First-principles data

Formula & Space group & System & Functional & Remark & Result \\
\hline
the gas-phase ligand exchange Sc(Me-amd)Cp2 + SiH2Cl2 → ScCp2Cl + SiH2ClN(C(CH3)(NCH3))(CH3) & - & Me-amd: N,N'-dimethylacetamidinate & PBE0-D3(BJ)//ωB97X-D3(BJ) & not checked against measurements & enthalpy of the singlet transition state for step 1 of 2 relative to the separated reactants at 298 K -12.9 kJ/mol \\
hydroxylated wurtzite ZnO(0001) (5.6 bridging OH/nm²) & - & surface Zn atom (bonded to 4 O; 1.3 Å below the adsorbate-free surface's top heavy atom; one of 2 alike) beside reacted iPrOH (split into C3H7O (on Zn) and H (on O)), 0.92 nm⁻² coverage & r2SCAN ΔSCF on r2SCAN+rVV10 geometries & the slab has an unscreened polarization field; the slab's own field lowers the top's lines by roughly 0.2 eV against the substrate's; its calibration, in a metal, may not carry over; other products may be lower & E$_{B}$(Zn 2p3/2) (adsorbate-free surface E$_{vac}$ = 0, calibrated to one experimental line) 1024.71 eV \\
baddeleyite-type HfO$_{2}$ & - & H in an interstitial position neighboring Y substituting for Hf, lowest formation energy configuration for each q & HSE06 & the pair may not be bound; not checked against measurements & relaxation volume in charge state -2 with the Fermi level at the valence band maximum 9.8 Å^3; relaxation volume at charge -2, Fermi level at the bottom of the conduction band 9.6 Å^3; biaxial strain coefficient of the formation energy ((001) plane, tensile strain positive) in charge state -2, Fermi energy at the valence-band maximum -219 meV/%; strain sensitivity of the charged-state formation energy at the VBM, q = -2, uniaxial tensile stress along [100], signed per unit tensile strain -135 meV/% \\
transition state of the gas-phase reaction Hf(N(CH3)2)3Cp + Si(NH2)4 → Hf(N(CH3)2)2(NH2)Cp + Si(NH2)3(N(CH3)2) & - & singlet path, step 1 of 2; second reactant: a molecular model of an amino group; surface modeled: silicon nitride & ωB97X-D3(BJ) & - & magnitude of the imaginary vibrational frequency 64 cm-1; Hf–N distance for the extra bond between the two reactants 3.04 angstrom; Mayer bond order (MBO) of the additional Hf–N bond linking the reactants 0.17; net Hirshfeld charge on the first reactant moiety -0.22 e \\
H abstraction from adsorbed AlH(N(CH$_{3}$)$_{2}$) to give adsorbed Al(N(CH$_{3}$)$_{2}$) and adsorbed H on the Al-terminated Ni$_{2}$Al$_{3}$(10$\bar{1}$1) surface & - & - & rev-vdW-DF2 & this method missed its lab check; an earlier saddle may be higher & forward activation barrier from the adsorbed reactant 0.53 eV \\
reactant complex (RC) for the ligand-exchange reaction RhF$_{6}$ + Ga(CH$_{3}$)$_{3}$ → Rh(CH$_{3}$)F$_{5}$ + Ga(CH$_{3}$)$_{2}$F in the gas phase & - & spin multiplicity 4 & ωB97X-D3(BJ) & - & ΔS(298 K, 1 bar) relative to separated reactants -134.0 J/(mol K); F–Ga distance for the extra bond between the two reactants 2.11 angstrom; Mayer bond order (MBO) of the additional F–Ga bond linking the reactants 0.27; net Hirshfeld charge on the first reactant moiety -0.36 e; total spin population on the atoms of the first reactant 2.01 \\
near-interfacial O_i defect in an a-HfO$_{2}$/a-SiO$_{2}$ stack & - & z = 3.4 Å into a-HfO$_{2}$ (z = 0 at interface 2), nearest bonded atoms 2 O at q = +2 and 4 Hf at q = -2, ε$_{F}$ = ε$_{VBM}$ of a-HfO$_{2}$, μ set by molecular O$_{2}$ & HSE06 & one site in one model; its depth differs with its charge; not checked against measurements & E$_{form}$(q = +1) 0.81 eV \\
V_O defect in the interface region of SiO$_{2}$ on Si(110) & - & 0.1 Å into the Si from interface 1, total charge 0, reaction: Si-Si + H2 → Si-H + H-Si & HSE06 & one path at one site in one model; not checked against measurements & initial-state energy relative to the isolated neutral site and gas-phase H$_{2}$ 0.12 eV; ΔE$_{TS}$ vs. neutral site + H$_{2}$(g) 2.33 eV; final-state energy, E$_{FS}$, with the bare neutral site and H$_{2}$ in the gas phase as the energy zero -0.15 eV \\
amorphous In-Ga-O with In:Ga = 2:1 & - & In atom (bonded to 5 O at 2.07 to 2.25 Å), undefected host, quenched structure no. 5 & HSE06 on r2SCAN geometries & such values missed their lab check, which had only other elements; a learned potential made the glass & C_Q (e²qQ/h) of ¹¹⁵In 215 MHz \\
Ni$_{3}$Si & Pm$\bar{3}$m, #221 & Co diffusion by exchange with a vacancy, Ni-site substitutional–vacancy pair, vacancy also on the Ni site & PBEsol on r2SCAN geometries & - & magnetic moment of Co at the transition state 0.3 Bohr magnetons \\
loss of H⁺ and H$_{2}$O from [Bi(CH$_{3}$N$_{5}$)(OH)(H$_{2}$O)$_{5}$]²⁺ to give [Bi(CH$_{3}$N$_{5}$)(OH)$_{2}$(H$_{2}$O)$_{3}$]⁺ in aqueous solution & - & ligand, in any protonation state: 5-aminotetrazolate & PBE0-D3(BJ)/SMD//B3LYP-D4 with no outer waters and a literature proton hydration energy & the same calculation in ωB97M-V/SMD missed its lab check; the method's mean absolute error on like measurements is 4.1 log units & acid dissociation exponent at 25 °C 1.6 \\
wz-AlN:B,Lu with 4.17% B and 4.17% Lu as percentages of all cation sites & - & stress-free, Al$_{44}$B$_{2}$Lu$_{2}$N$_{48}$ SQS supercell, one configuration & r2SCAN+rVV10 & - & mean Lu bond length 2.121 angstrom \\